Calculated properties

amorphous Hf54Zr33Al13 oxide by r2SCAN (remark: a learned potential made the glass) → εs 19.369
non-crystalline In0.71Ga0.16Si0.13O1.565 by r2SCAN (remark: a learned potential made the glass) → εs 14.266
non-crystalline Al0.55Na0.27Zr0.18O1.32 by r2SCAN (remark: a learned potential made the glass) → εs 8.940
amorphous Ge19Se51S30 by r2SCAN (remark: a learned potential made the glass) → εs 6.680
non-crystalline Ge0.06Si0.15Te0.25Se0.54 by r2SCAN (remark: a learned potential made the glass) → εs 9.546
non-crystalline Zr0.57Si0.43O2 by r2SCAN (remark: a learned potential made the glass) → εs 12.297
non-crystalline Zn0.74In0.13W0.13O1.325 by r2SCAN (remark: a learned potential made the glass) → εs 13.755
non-crystalline Si0.77Y0.23O1.89 by r2SCAN (remark: a learned potential made the glass) → εs 6.415
non-crystalline Ge0.26As0.28Te0.18Se0.28 by r2SCAN (remark: a learned potential made the glass) → εs 14.456
non-crystalline silicon yttrium oxynitride (Y/(Si+Y) = 0.27, N/(N+O) = 0.34) by r2SCAN (remark: a learned potential made the glass) → εs 9.243
non-crystalline Si–N (66 at.% Si and 34 at.% N, mass density 2.445 g cm⁻³) by r2SCAN (remark: a learned potential made the glass) → εs 12.222
non-crystalline silicon calcium oxynitride (Ca/(Si+Ca) = 0.49, N/(N+O) = 0.34) by r2SCAN (remark: a learned potential made the glass) → εs 10.921
non-crystalline boron barium yttrium oxynitride (Ba/(B+Ba+Y) = 0.24, Y/(B+Ba+Y) = 0.1, N/(N+O) = 0.43) by r2SCAN (remark: a learned potential made the glass) → εs 9.990
amorphous Al62Si20B18 oxide by r2SCAN (remark: a learned potential made the glass) → εs 5.774
amorphous Pb24Ti17Te59 oxide by r2SCAN (remark: a learned potential made the glass) → εs 22.203
non-crystalline In0.8Sn0.2Ox by r2SCAN (remark: a learned potential made the glass) → εs 16.919